{"compound": "Mg2HgBN3", "space_group": "I4/mmm", "method": "PET-OMAD-S (machine-learned potential)", "bulk modulus [GPa]": 119}
{"compound": "Cs2GaH4F", "space_group": "P4/mmm", "method": "SevenNet-0 (machine-learned potential)", "bulk modulus [GPa]": 16}
{"compound": "CaLa3Se4", "space_group": "Cmmm", "method": "optB88-vdW", "bulk modulus [GPa]": 66}
{"compound": "LaCdGeI", "space_group": "R-3m", "method": "PET-OMat-S+D3(BJ) (machine-learned potential)", "bulk modulus [GPa]": 32}
{"compound": "La2GdAg", "space_group": "I4/mmm", "method": "PET-OMat-S (machine-learned potential)", "bulk modulus [GPa]": 34}
{"compound": "Cd5ZnSe4Te2", "space_group": "P3m1", "method": "Stillinger-Weber (force field)", "bulk modulus [GPa]": 50}
{"compound": "tetragonal La2CoO4", "space_group": "I4/mmm", "method": "PET-OMat-S (machine-learned potential)", "bulk modulus [GPa]": 97}
{"compound": "CdMg2S2Se", "space_group": "R3m", "method": "PET-OMAD-S (machine-learned potential)", "bulk modulus [GPa]": 53}
{"compound": "Na2TiF6 (sodium hexafluorotitanate)", "space_group": "P-31m", "system": "on the lattice of Na2ZrF6", "method": "GGA-PBEsol", "bulk modulus [GPa]": 28}
{"compound": "C15 NbCo2", "space_group": "Fd-3m", "method": "vdW-DF", "bulk modulus [GPa]": 220}
{"compound": "NbIr2Co", "space_group": "P4/mmm", "method": "r²SCAN", "bulk modulus [GPa]": 308}
{"compound": "CrFe5Si2", "space_group": "I4/mmm", "method": "PET-OMat-S (machine-learned potential)", "bulk modulus [GPa]": 179}